First-principles data

crystal & symmetry & case & functional & remark & E$_{form}$ [eV] \\
\hline
IrLa$_{2}$Ni$_{4}$Sb$_{3}$ & P$\bar{4}$m2 & V$_\text{Ni}$[0] (site 1 of 3), vs. pure elements, 30 atoms/cell & PET-OMat-S (machine-learned potential) & - & 0.45 \\
Cl$_{6}$Li$_{2}$RbY & R$\bar{3}$ & V$_\text{Y}$[0], vs. pure elements, 40 atoms/cell & PBEsol & - & 13.06 \\
BaO$_{8}$TiV$_{2}$ & C2/m & v$_\text{Ba}$[0], vs. pure elements, 48 atoms/cell & BEEF-vdW & doubtful: it includes the strain energy of another functional's geometry & 10.84 \\
I$_{4}$Li$_{2}$Mg & Cmmm & V$_\text{Li}$[0], vs. pure elements, 42 atoms/cell & r2SCAN & - & 3.57 \\
As$_{2}$Ga$_{3}$P & C222$_{1}$ & As$_\text{Ga}$[0] (next to 2 As and 2 P), vs. pure elements, 24 atoms/cell & PBEsol & - & 2.21 \\
C$_{3}$Ge$_{3}$Si$_{2}$ & Fmm2 & Ge$_\text{C}$[0] (site 2 of 2), vs. pure elements, 40 atoms/cell & HSE06 & - & 0.36 \\
Co$_{2}$Hf$_{3}$Rh & P4/mmm & Co$_\text{Hf}$[0] (8-fold site), vs. pure elements, 24 atoms/cell & r2SCAN & - & 1.72 \\
AuBiOS & Cmme & neutral Bi-on-S antisite, 32-atom cell, from the pure elements & LDA & doubtful: it includes the strain energy of another functional's geometry & 2.22 \\
CdSTe$_{3}$Zn$_{3}$ & Pm & V$_\text{Zn}$[0] (site 3 of 3), vs. pure elements, 32 atoms/cell & r2SCAN & - & 2.92 \\
NbO$_{8}$Ti$_{2}$W & Cmm2 & Nb$_\text{Ti}$[0] (site 2 of 2), vs. pure elements, 24 atoms/cell & r2SCAN+rVV10 & - & 1.44 \\
Mo$_{4}$S$_{2}$SeTe$_{5}$ & P3m1 & V$_\text{Mo}$[0] (site 1 of 4), vs. pure elements, 36 atoms/cell & LDA & doubtful: it includes the strain energy of another functional's geometry & 3.51 \\
Ga$_{4}$In$_{4}$SeTe$_{7}$ & Pm & In$_\text{Ga}$[0] (site 2 of 4), vs. pure elements, 32 atoms/cell & LDA & doubtful: it includes the strain energy of another functional's geometry & -0.03 \\
GeS$_{4}$Se$_{6}$Sn$_{4}$ & P3m1 & V$_\text{S}$[0] (site 1 of 4), vs. pure elements, 45 atoms/cell & r2SCAN+D3(BJ) & doubtful: the cell, or its vacuum, may be too small for this result & -0.23 \\
Pb5SnS2Te4 & Pm & neutral Pb-on-Te antisite (site 3 of 4), 24-atom cell, from the pure elements & MS-B86bl & doubtful: it includes the strain energy of another functional's geometry & 2.30 \\
Ge$_{3}$Ti$_{5}$ & Fmmm & H$_\text{i}$[0], in the titanium-rich limit, using a cell of 32 atoms & PBEsol & - & -1.14 \\
Hf$_{2}$PtS$_{4}$Se$_{2}$ & P3m1 & Pt$_\text{Hf}$[0] (next to 6 S), vs. pure elements, 36 atoms/cell & vdW-DF2 & doubtful: it includes the strain energy of another functional's geometry & 4.67 \\
AsCuNaRb & P2$_{1}$/m & V$_\text{As}$[0], vs. pure elements, 32 atoms/cell & PBEsol & - & 3.12 \\
ZnIn5Te8 & C2 & neutral In vacancy (site 2 of 4), 28-atom cell, from the pure elements & r2SCAN & - & 0.55 \\
C$_{5}$Ti$_{2}$VZr$_{2}$ & R$\bar{3}$m & v$_\text{V}$[0], vs. pure elements, 40 atoms/cell & LDA & doubtful: it includes the strain energy of another functional's geometry & 7.21 \\
AsPb$_{3}$Zr$_{5}$ & P6$_{3}$/mcm & V$_\text{Zr}$[0] (8-fold site), vs. pure elements, 36 atoms/cell & r2SCAN+rVV10 & - & 2.41 \\
AlLaO$_{8}$Ta$_{2}$ & Cm & V$_\text{Al}$[0], vs. pure elements, 48 atoms/cell & HSE06 & - & 9.59 \\
AlGaSe$_{3}$ & R3c & V$_\text{Ga}$[0], vs. pure elements, 30 atoms/cell & r2SCAN & doubtful & 3.70 \\
CuF$_{11}$NaZr$_{2}$ & P$\bar{1}$ & V$_\text{F}$[0] (site 1 of 6), vs. pure elements, 30 atoms/cell & r2SCAN+rVV10 & - & 4.26 \\
IrSi$_{3}$Th & I4mm & V$_\text{Th}$[0], vs. pure elements, 25 atoms/cell & HSE06 & doubtful: it includes the strain energy of another functional's geometry & 4.09 \\